Q: What does PBEsol give for an isolated Ni adatom at the B-type step (triangular microfacet) on Ag(111) (remark: the same calculation in r2SCAN+rVV10 missed its lab check on barriers)?
A: The terrace migration energy for hopping, upper terrace is 0.072 eV, the hop barrier for an adatom attached at the step's foot, moving along the step is 0.374 eV, the Ea for step descent by hopping (initial state at the upper step edge) is 0.632 eV, the Ehrlich-Schwoebel (ES) barrier, hopping mechanism, as descent saddle minus terrace saddle is 0.558 eV, the descent saddle-point energy for the exchange mechanism, relative to the upper-edge adsorption site is 0.075 eV and the Schwoebel barrier for exchange at the step edge (descent saddle less terrace saddle) is 0.000 eV.

Task: estimate the PBEsol on HSE06 geometries result for iridium on the hafnium site in m-HfO2 (charge 0, spin 1/2, about C1 symmetry, nucleus: O with 1 Ir at 1.97 Å and 2 Hf at 2.07 to 2.09 Å, 1.97 Å from the atom with the most spin).
Answer: ¹⁷O isotropic hyperfine coupling constant -2.51 MHz, uniaxial hyperfine constant b of the oxygen-17 nucleus (A∥ = a + 2b) -5.59 MHz, eQV_zz/h at the ¹⁷O nucleus -5.27 MHz and Voronoi spin population of the atom 0.032 electrons

Q: What does rev-vdW-DF2 give for the band of the Ti-Cl stretch of Cl bonded to Ti (one mode per cell) at the reacting site before the step TiCl3* → TiCl2* + Cl* (earlier: TiCl4 dissociates at its bond to Cl) on pristine Rh(111) slab (lateral cell size 1.0 nm²) (remark: not checked against measurements)?
A: The integrated IR absorption intensity per cell, polarised along the surface normal is 29 km/mol.

Task: estimate the ωB97M-V without VV10//ωB97X-D3(BJ) result for gaseous Ru(vtms)(CO)4 (name: tetracarbonyl(vinyltrimethylsilane)ruthenium) (remark: not checked against measurements).
Answer: mean electronic polarisability at zero frequency 27.0 Å3

Task: estimate the r²SCAN result for an In atom (bonded to 6 O; 2.97 Å from the defect) at interstitial H (charge +1; as a hydroxyl; nearest metals Zn at 2.4 Å, Zn at 2.6 Å, Zn at 2.8 Å, Ga at 2.9 Å and In at 3.0 Å) in In-Ga-Zn oxide (amorphous, 1:1:2 metal atomic ratio) (remark: such values missed their lab check, which had only other elements; a learned potential made the glass; includes a lasting rearrangement of the glass).
Answer: ¹¹⁵In C_Q 232 MHz and asymmetry parameter of the nuclear quadrupole interaction 0.13

Task: estimate the HSE06 on r2SCAN+rVV10 geometries result for rock salt GaN with Zn on 8.33% of the cation sites and Ge on 8.33% of the cation sites (stress-free, one quasi-random Ga40Zn4Ge4N48 cell) (remark: this method missed its lab check).
Answer: calculated bandgap (counting any defect levels) 1.64 eV

Q: What does HSE06 give for cadmium on the gallium site in beta-Ga2O3 (charge +1, spin 1, on the Ga site with 6 O at a mean 2.00 Å, about Cs symmetry, nucleus: O with 3 Ga at 1.88 to 2.04 Å and 1 Cd at 2.20 Å, 2.78 Å from the atom with the most spin, mean of 2 alike)?
A: The smallest-magnitude principal value of the ¹⁷O hyperfine tensor is 0.03 MHz, the ¹⁷O A-tensor eigenvalue of intermediate magnitude is -0.25 MHz, the largest-magnitude principal value of the ¹⁷O hyperfine tensor is -27.6 MHz and the core correction A1c to the ¹⁷O Fermi-contact hyperfine coupling is 7.82 MHz.

Task: estimate the PBEsol on HSE06 geometries result for Ca on Al's site in alpha-Al2O3 in R-3c (charge 0, spin 1/2, about C1 symmetry, nucleus: Al with 6 O at 1.85 to 1.97 Å, 2.85 Å from the atom with the most spin) (remark: the isotropic part lacks core polarization).
Answer: ²⁷Al Fermi contact coupling A_iso -9.06 MHz and b(²⁷Al) = (A∥ − A_iso)/2 0.59 MHz